Computed values

formula & space group & functional & birefringence at 248 nm on HSE06's bands & refractive index at 248 nm on HSE06's bands \\
\hline
defect chalcopyrite cobalt thiogallate & - & HSE06 & 0.124 & 2.93 \\
Al4GeSiTe2 & I-4 & HSE06 & 0.252 & 2.66 \\
SrZrSe3 & Pnma & HSE06 & 0.199 & 2.56 \\